First-principles data

We ran DFT-PBEsol on orthorhombic As1 Cu1 Se2 (Pna21) and found that its theoretical smallest direct gap is 0.572 eV.